First-principles data

Calculations on a neutral aluminum monovacancy in AlBNP (space group #26) (64-atom cell, chemical potentials of the pure elements) with MACE-MPA-0+D3(BJ) (machine-learned potential) yield a formation enthalpy of 2.34 eV. With r2SCAN meta-GGA, we obtain for a neutral cobalt monovacancy in CoFe5Pt2 (space group #139) (32-atom cell, chemical potentials of the pure elements) (remark: doubtful: it includes the strain energy of another functional's geometry) a formation enthalpy of 1.42 eV. With DFT-LDA, we obtain for a neutral bromine monovacancy in Br6GeSbTl (space group #149) (27-atom cell, chemical potentials of the pure elements) (remark: doubtful: it includes the strain energy of another functional's geometry) a formation enthalpy of 2.59 eV. With BEEF-vdW, we obtain for neutral interstitial barium in Ag3Ba5 (space group #69) (32-atom cell, Ba-rich growth conditions) (remark: doubtful: it includes the strain energy of another functional's geometry) a formation enthalpy of 1.75 eV. With GGA-PBEsol, we obtain for a neutral lanthanum monovacancy in a sheet of HI2La (64-atom cell, chemical potentials of the pure elements) a formation enthalpy of 9.76 eV. Calculations on a neutral selenium monovacancy (site 2 of 2) in ordered Cd0.125Zn0.875Se0.25Te0.75 (space group #25) (32-atom cell, chemical potentials of the pure elements) with r2SCAN meta-GGA yield a formation enthalpy of 3.53 eV. With r2SCAN meta-GGA, we obtain for a neutral In vacancy (site 5 of 6) in In3PSb2 (space group P3m1) (36-atom cell, from the pure elements) (remark: doubtful) a formation enthalpy of 2.93 eV. Calculations on a neutral Ti vacancy in TiPt6Sn (space group P4/mmm) (32-atom cell, from the pure elements) with r2SCAN meta-GGA yield a formation enthalpy of 3.95 eV.